Calculated properties

Crystal  Case  Theory  Remark  Soft-mode frequency along the a axis [cm⁻¹]  Wavenumber of the soft transverse optical phonon polarised along b [cm⁻¹]  Soft-mode frequency (E ∥ c) [cm⁻¹]  Soft-mode fraction of the ionic dielectric constant along a  Soft-mode dielectric strength normalised to the sum over all polar phonons (E ∥ b)  Δε_soft/ε_ion along c
perovskite SrTiO3 with 2 Ba for Sr and 2 Hf for Ti in 8 formula units  one quasi-random cell, stress-free, space group Cc, pseudocubic axes a ≤ b ≤ c  PBEsol  the same calculation in r2SCAN+rVV10 missed its lab check; the cell is polar, so this may be a frozen ferroelectric's response; omits the quantum motion that keeps real SrTiO3 non-polar  173  173  81  0.14  0.14  0.11
Ca/Zr co-doped BaTiO3 perovskite (1 Ca replacing Ba and 1 Zr replacing Ti per 8 f.u.)  one quasi-random cell, stress-free, space group R3m, pseudocubic axes a ≤ b ≤ c  r²SCAN+rVV10  this method missed its lab check; the cell is polar, so this may be a frozen ferroelectric's response  74  74  74  0.23  0.23  0.23
Ruddlesden–Popper Sr5Ti4O13 doped with 2 Al on the Ti site plus 1 O vacancy, per 2 formula units  lowest arrangement found, stress-free, space group C2, the ideal Ruddlesden-Popper cell's axes a ≤ b  LDA  the same calculation in r2SCAN+rVV10 missed its lab check  104  102  180  0.16  0.20  0.28
perovskite-type SrZrO3/BaZrO3 superlattice with (001) interfaces  1 and 1 cation planes in turn, stress-free, space group P21/m, pseudocubic axes a ≤ b  r²SCAN+rVV10  this method missed its lab check; its symmetry isn't settled  128  103  103  0.39  0.20  0.23